Crystal  Case  Theory  Remark  Electromechanical coupling coefficient k_t² [%]
aluminum-doped wurtzite Zn$_{0.67}$Mg$_{0.33}$O (8.33% of the cation sites) with 4.17% compensating cation vacancies  unstressed, disorder represented by a single Zn$_{26}$Mg$_{16}$Al$_4$O$_{48}$ quasirandom cell  DFT (PBEsol)  not checked against measurements  18.1